First-principles data

Within r²SCAN, tetragonal CeCu₂SiGe [#107] is found to have a net magnetic moment of 0.11 μB per atom.
A sheet of VAsBr (two layers, parallel, As over a hollow) was studied in DFT-LDA, where its net magnetic moment equals 0.15 μB per atom.
Within DFT-LDA, a sheet of CoI2 (two layers, parallel, I over a deeper I) is found to have a net magnetic moment of 0.34 μB per atom.
A two-dimensional structure of VSSe (parallel-stacked bilayer, Se on top of Se) was studied in LDA (VWN), where its net magnetic moment equals 0.00 μB per atom.
tetragonal NiVPt [#129] (1/1 SL) was studied in GGA-PBEsol, where its net magnetic moment equals 0.24 μB per atom.
A two-dimensional structure of cobalt dioxide (CoO₂) (parallel-stacked bilayer, O on top of O) was studied in HSE03, where its net magnetic moment equals 0.33 μB per atom.
Within r²SCAN, hexagonal Ti₄Ta₂AlCrC₄ [#187] (1/1 SL) is found to have a net magnetic moment of 0.23 μB per atom.
PdFe2 [I4/mmm] was studied in GGA-PBEsol, where its net magnetic moment equals 1.97 μB per atom.
Within GGA-PBE, hexagonal MnFe₂Co [#187] (remark: doubtful) is found to have a net magnetic moment of 0.60 μB per atom.
Within HSE, orthorhombic CrNF [#65] is found to have a net magnetic moment of 0.67 μB per atom.
Within PBE+U, monoclinic MnFeS₂O₈ [#12] (1/1 SL) is found to have a net magnetic moment of 0.75 μB per atom.
Within WC, tetragonal Fe₆NiPt [#123] (2/2 SL) is found to have a net magnetic moment of 2.10 μB per atom.
Within GGA-PBEsol, tetragonal VNbO₄ [#119] is found to have a net magnetic moment of 0.30 μB per atom.
A two-dimensional structure of iron(II) bromide (FeBr₂) (bilayer, 0° twist, Br over deeper-lying Br) was studied in GGA-PBEsol, where its net magnetic moment equals 1.33 μB per atom.
Within LDA+U, a two-dimensional structure of cobalt chloride (CoCl₂) (bilayer, parallel stacking, Cl over Co) is found to have a net magnetic moment of 1.00 μB per atom.
monoclinic Ag₂CoSn [#6] was studied in DFT-LDA, where its net magnetic moment equals 0.31 μB per atom.